Q: What does r2SCAN shifted to the HSE06 gap give for Sr3Hf2O7 (space group Ccce)?
A: The energy at which direct absorption first reaches 1 per micrometre is 5.79 eV, the calculated offset of the absorption onset above the band gap is 0.09 eV, the energy at which direct absorption first reaches 10 per micrometre is 6.14 eV, the linear absorption coefficient (direct transitions, 589 nm) is 0.00 per μm and the ideal solar cell efficiency for a 0.5 μm thick absorber with direct absorption only is 0.0 %.

Q: What does r2SCAN meta-GGA give for Ge5 Ni3 Sc2 (space group Cmc2<sub>1</sub>)?
A: The 3d-projected local density of states at the Fermi level per eV per scandium atom is 0.47, the 3d-projected local density of states at the Fermi level per eV per nickel atom is 0.34, the 4s-projected local density of states at the Fermi level per eV per germanium atom is 0.070 and the 4p-projected local density of states at the Fermi level per eV per germanium atom is 0.18.